First-principles data

Task: estimate the DFT (r2SCAN) result for B$_{i}$ in CuN$_2$Zr$_4$ (Cmcm, No. 63).
Answer: binding energy of one added B atom -0.95 eV, volume that one added B atom takes up 8.5 Å³ and change of the cell's net moment with one B atom added 0.00 μB